A neutral gallium-on-arsenic antisite defect (Ga_As) (site 1 of 5) in Al2As5Ga3 [R3m, #160] (supercell size: 40 atoms) was studied in PBEsol (remark: doubtful), where its net spin moment of the cell equals 0.144 μB and its largest spin moment on one atom equals 0.013 μB.

A boron-on-carbon substitution (B_C) in AlAuC2N4 [C2/m, #12] (16.7% B-doped) was studied in LDA (remark: doubtful), where its net spin moment of the cell equals 0.006 μB and its largest spin moment on one atom equals 0.002 μB.